Computed values

- a-InGaZnO4, O atom (neighbours Ga at 2.03 Å (which has 5 O), In at 2.04 Å (4 O), In at 2.22 Å (6 O); 2.34 Å from the defect) at an O vacancy (charge +2; the missing O was bonded to 2 In and 1 Ga; nearest metals In at 2.3 Å, In at 2.5 Å, Ga at 3.0 Å, In at 3.2 Å and Ga at 3.4 Å): HSE06 on r²SCAN geometries (remark: such values missed their lab check; a learned potential made the glass) ¹⁷O C_Q 4.81 MHz, η (EFG) 0.71
- amorphous In-Ga-Zn-O (In:Ga:Zn = 2:1:1), O atom (bonded to 3 In; 3.97 Å from the defect) at an O vacancy holding one H (charge -1; as H on metal; the missing O was bonded to 1 In, 1 Ga and 2 Zn; nearest metals In at 1.8 Å, Zn at 2.0 Å, Zn at 2.3 Å, Ga at 2.7 Å and Ga at 3.5 Å): LAK on r²SCAN geometries (remark: such values missed their lab check; a learned potential made the glass; it may ionize in a larger cell; metals trap two of the electrons, and in HSE06 such forms are almost never as stable as charge +1) ¹⁷O C_Q 4.56 MHz
- amorphous In-Ga-Zn-O (In:Ga:Zn = 2:3:1), O atom (bonded to 1 In and 2 Ga; to 1 In, 2 Ga and 1 Zn without the defect; 3.48 Å from the defect) at interstitial H (charge +1; as a hydroxyl; nearest metals Ga at 2.4 Å, Ga at 2.5 Å, Ga at 2.8 Å, Ga at 2.8 Å and In at 3.2 Å): r²SCAN (remark: such values missed their lab check; a learned potential made the glass) ¹⁷O C_Q -3.62 MHz, η (EFG) 0.75
- amorphous In-Ga-Zn-O (In:Ga:Zn = 3:2:1), O atom (bonded to 3 In and 1 Ga at 1.95 to 2.37 Å), defect-free, quenched sample 1: HSE06 on r²SCAN geometries (remark: such values missed their lab check; a learned potential made the glass) ¹⁷O C_Q 2.27 MHz